We ran r2SCAN+rVV10 on Rb$_4$Cd$_3$Br$_{10}$ [I4/mmm] and found that its Rb 4p electron count per atom (filled states) is 6.0, its occupied Rb 4p band center relative to the valence band maximum is -9.41 eV, its Cd 4d electron count per atom (filled states) is 10, its occupied Cd 4d band center relative to the valence band maximum is -7.28 eV, its Br 4p electron count per atom (filled states) is 5.7 and its occupied Br 4p band center relative to the valence band maximum is -1.24 eV.